First-principles data

When a P–O defect pair (P_Ge–Oᵢ) in germanium (Ge) (experimental lattice constants, q = +1) is calculated with r2SCAN (remark: such values missed their lab check; one k-point can split like atoms by about 0.3 eV), the initial-state Ge 2p core-level shift (CLS, binding-energy scale) from pristine bulk for one atom in the shell 3.8 Å from the defect center, higher in value of the shell's 2 site classes is 0.29 eV, the Ge 2p XPS binding energy shift from the pristine host (initial-state approximation, one atom 3.9 Å away from the defect center) is 0.30 eV, the initial-state Ge 2p core-level binding-energy shift relative to the perfect crystal (single atom 4.0 Å from the defect center, lower value of the 2 inequivalent sites at that distance) is 0.15 eV, the initial-state Ge 2p core-level shift (CLS, binding-energy scale) from pristine bulk for one atom in the shell 4.0 Å from the defect center, higher in value of the shell's 2 site classes is 0.29 eV, the initial-state Ge 2p core-level binding-energy shift relative to the perfect crystal, averaged over 2 atoms 4.3 Å from the defect center is 0.23 eV and the initial-state Ge 2p core-level binding-energy shift relative to the perfect crystal (single atom 4.4 Å from the defect center, lower value of the 2 inequivalent sites at that distance) is 0.11 eV.